| crystal | space group | system | measured | functional | remark | result |
|---|---|---|---|---|---|---|
| FeB-type HfSi | Pnma | (100) surface, 6.9 Å film | - | r²SCAN | - | calculated band gap 0.00 eV |
| (110) Ag surface | - | 5.7 Å film | work function = 4.5 eV (single crystal, (110) face) | rev-vdW-DF2 | - | vacuum work function 4.45 eV |
| hexagonal InTaScC | P-6m2 | - | - | PET-OMAD-S (machine-learned potential) | - | single-crystal elastic constant C44 65.55 GPa; Poisson's ratio (Voigt–Reuss–Hill average) 0.247 |
| trigonal ordered Sn₀.₅Si₀.₅C | P3m1 | neutral V_{C} (site 1 of 6), 36-atom cell | - | r²SCAN | doubtful: the moment doesn't fit the electron count, so bands are partly filled on this k-mesh | cell spin magnetic moment 1.875 μB; highest spin magnetic moment among all atomic sites 0.201 μB |
| (11-20) rhombohedral ordered Zr₀.₅Ti₀.₅N surface | R-3m | 9.3 Å film | - | LDA | doubtful: it includes the strain energy of another functional's geometry | γ_surf 3.07 J/m2 |
| Si2GeSn | R3m | (11-20) surface, 8.2 Å film, hydrogen-capped | - | PBE | doubtful: it includes the strain energy of another functional's geometry | surface energy γ relative to the bulk crystal and gas-phase H₂ 0.199 J/m2 |
| Mg3ZnO4 | P4/mmm | (110) surface, 10.6 Å film | - | r²SCAN+D4 | - | electron affinity χ 1.82 eV |
| MnCoP | Pnma | (010) surface, 5.1 Å film | - | PBEsol | - | avg. NN distance r_NN 2.211 Å; height difference between the highest and lowest nuclei in the film 3.525 Å; minimum nearest-neighbour distance 2.121 Å |
| hexagonal BiIn₂ | P6₃/mmc | - | - | LDA | doubtful | density of electronic states g(E) within roughly 0.2 eV on either side of the Fermi level 0.438 states/eV per atom |
| orthorhombic Al₃Rh₂Ir | Cmmm | neutral Cᵢ, 24-atom cell | - | PBE | doubtful | density of electronic states g(E) within roughly 0.4 eV on either side of the Fermi level 0.382 states/eV per atom |
| (010) orthorhombic ordered NbAs₀.₅P₀.₅ surface | Imm2 | 8.5 Å film | - | RPBE | doubtful: it includes the strain energy of another functional's geometry | γ_surf 2.25 J/m2 |
| (111) cubic PtAg₃ surface | Pm-3m | 9.3 Å film | - | PBE | doubtful: it includes the strain energy of another functional's geometry | γ_surf 0.87 J/m2 |